DFT results

Task: estimate the HISS result for a neutral Sc-on-Au antisite in Sc2PdAu in P4/mmm (32-atom cell).
Answer: N(E) within ~0.4 eV of E_F 0.483 states/eV per atom

Q: What does PBEsol give for a neutral Ga vacancy (10-fold site) in YGa3Al2 in P-3m1 (36-atom cell) (remark: doubtful)?
A: The N(E) within ~0.4 eV of E_F is 0.396 states/eV per atom.

Q: What does r2SCAN+SOC give for the (100) surface plane of Sr2PtZn in P21/m (thickness t = 11.5 Å)?
A: The computed band gap is 0.0 eV.

Q: What does LDA give for a neutral V_In center in In2GaAl3Sb6 in P-4m2 (24-site supercell, all Δμ = 0 relative to the elemental phases) (remark: doubtful: it includes the strain energy of another functional's geometry)?
A: The ΔE_f is 2.8 eV.

Q: What does PBEsol give for a Mn_Ti center in TiRh5 in Cmmm (1 out of 6)?
A: The N(E) within ~0.4 eV of E_F is 1.059 states/eV per atom, the spin polarization ratio near the Fermi energy is 5.35 %, the M_tot per cell is 2.174 μ_B and the largest atomic spin magnetic moment is 2.913 μ_B.

Task: estimate the r²SCAN result for a Bi_Ge center in double perovskite MgLa2GeO6 (1 out of 7).
Answer: lattice parameter along the a axis 5.582 Å, c-axis length 13.43 Å, ⟨d_NN⟩ (dopant site, 6-fold coordination) 2.150 Å and relative change in mean atomic volume 2.994 %

Q: What does PBEsol give for the (110) surface plane of NiO2F in C2221 (thickness t = 7.9 Å)?
A: The E_surf is 0.8 J/m^2.

Q: What does HSE06 give for Ca2AgGa6Sn in P-4m2?
A: The N(E) within ~0.4 eV of E_F is 0.196 states/eV per atom.

Task: estimate the r2SCAN+D3(BJ) result for Sb3O4Cl in P2/c.
Answer: computed max. energy gap near E_F 3.190 eV and computed ε(lowest unoccupied) − ε(highest occupied) 3.190 eV

Q: What does PBEsol give for a neutral Ti_Ba center in Ba2TiRuO6 in I4/mmm (30 atoms per supercell)?
A: The N(E) within ~0.4 eV of E_F is 0.319 states/eV per atom, the spin polarization ratio near the Fermi energy is -44.39 %, the M_tot per cell is 3.984 μ_B and the largest atomic spin magnetic moment is 0.971 μ_B.

Task: estimate the SevenNet-l3i5 (machine-learned potential) result for a neutral Bi_Au center (site 2 of 2) in AuBiO2 in C2/m (32-site supercell, all Δμ = 0 relative to the elemental phases).
Answer: ΔE_f -0.3 eV

Q: What does MS0 give for a neutral V_Pu center in PuWC2 in Pnma (32 atoms per supercell)?
A: The N(E) within ~0.4 eV of E_F is 1.194 states/eV per atom, the spin polarization ratio near the Fermi energy is 11.18 %, the M_tot per cell is 4.662 μ_B and the largest atomic spin magnetic moment is 4.253 μ_B.

Task: estimate the r²SCAN result for the (11-20) surface plane of ordered In0.25Al0.75As in P3m1 (thickness t = 6.1 Å).
Answer: ionization potential (IP) 5.6 eV

Task: estimate the HSE06 result for Ba8IrO2 in P-1.
Answer: N(E) within ~0.4 eV of E_F 0.713 states/eV per atom

Q: What does r2SCAN+SOC give for Ba3Pd3Cu in C2/m?
A: The N(E) within ~0.4 eV of E_F is 0.362 states/eV per atom.

Q: What does HSE06 give for Ag2InSe2S in Cc (remark: doubtful: it includes the strain energy of another functional's geometry)?
A: The ΔE_f is -0.3 eV per atom.

Q: What does PBEsol give for Sc8Ag3AuHg2Al2 in Cm?
A: The N(E) within ~0.4 eV of E_F is 0.889 states/eV per atom, the largest normal-mode wavenumber at the simulation cell's Brillouin-zone center is 291.3 1/cm and the mixing energy relative to Sc4Ag2HgAl and Sc4Au2HgAl in the R-3m structure is -1.333 meV atom⁻¹.

Task: estimate the GW (G₀W₀@r2SCAN) result for a 2D sheet of ordered HfS1.5Se0.5 in Pm (layer count 2).
Answer: computed direct gap E_g,dir 2.136 eV

Task: estimate the LDA result for the (110) surface plane of Au3Ag7 in C2/m (thickness t = 7.8 Å) (remark: doubtful: it includes the strain energy of another functional's geometry).
Answer: E_surf 1.6 J/m^2

Task: estimate the vdW-DF2 result for Li2ZrF6 in P-31m (remark: doubtful: it includes the strain energy of another functional's geometry).
Answer: ΔE_f -3.7 eV per atom

Task: estimate the PBEsol result for a Hf_Nb center (site 3 of 3) in Nb5V in C2/m (1 out of 20).
Answer: lattice parameter along the a axis 4.612 Å, lattice parameter b 13.62 Å, c-axis length 3.237 Å, ⟨d_NN⟩ (dopant site, 14-fold coordination) 3.020 Å and relative change in mean atomic volume 0.816 %

Q: What does r²SCAN give for a neutral V_Y center in YTaN2O in Pmc21 (40 atoms per supercell)?
A: The mean radial shift ⟨Δr⟩ of the defect's first neighbours (negative if inward) is 0.192 Å and the maximum displacement of a host atom from its unrelaxed position is 0.631 Å.

Task: estimate the PET-OMAD-S (machine-learned potential) result for a neutral Te_i center in Cu6NbWTe8 in P-4m2 (32-site supercell, all Δμ = 0 relative to the elemental phases).
Answer: ΔE_f 2.3 eV

Task: estimate the LDA result for a sheet of Tl2ReBr6 in C2/m (1 layer) (remark: not the ground state).
Answer: total magnetic moment per atom 0.3 Bohr magnetons per atom